Computed values

monoclinic FeNi2F6 (P21/c, #14) | r2SCAN+U | net moment 0.00 μB per atom
orthorhombic Cd2BaAs2 (Pnma, #62), wavelength: 940, thickness: 600, diameter: 5, bias: 1.2, gap: HSE06, bands: hse06 | HSE06, with r2SCAN's spin-orbit correction | calculated band gap in the photodiode 0.81 eV
hexagonal MgO (P63/mmc, #194) | r²SCAN | net moment 0.00 μB per atom
cubic ZnTeSe2 (I-43m, #217) | r²SCAN | net moment 0.00 μB per atom